First-principles data

- Cd5HgS3Te3 (P3m1, no. 156): DFT-PBEsol a-axis lattice constant 4.346 Å, lattice parameter c 21.42 Å